Relaxed structures from a DFT study of an SnS-type monolayer of SnS; at +4% biaxial strain

They can include metastable forms, forms that only their symmetry keeps from distorting, and reference structures, such as a clean host or a free molecule. Many lattices were held, and may come from another functional.

A free-standing sheet (2 S and 2 Sn atoms), relaxed in r2SCAN+rVV10:
4
Lattice="4.5093 0 0 0 4.1233 0 0 0 17" pbc="T T F"
S 1.191 0 6.955
Sn 2.64 2.062 7.721
Sn 0.025 0 9.279
S 1.473 2.062 10.045

A free-standing sheet (2 S and 2 Sn atoms), relaxed in r2SCAN:
4
Lattice="4.6642 0 0 0 4.1043 0 0 0 17" pbc="T T F"
S 1.261 0 6.961
Sn 2.711 2.052 7.754
Sn 0.045 0 9.246
S 1.495 2.052 10.039

A free-standing sheet (2 S and 2 Sn atoms), relaxed in PBEsol:
4
Lattice="4.2515 0 0 0 4.2065 0 0 0 17" pbc="T T F"
S 1.066 0 6.956
Sn 2.514 2.103 7.655
Sn 4.249 0 9.345
S 1.446 2.103 10.044

A free-standing sheet (2 S and 2 Sn atoms), relaxed in LDA:
4
Lattice="4.189 0 0 0 4.1613 0 0 0 17" pbc="T T F"
S 1.03 0 6.971
Sn 2.492 2.081 7.637
Sn 4.173 0 9.363
S 1.446 2.081 10.029
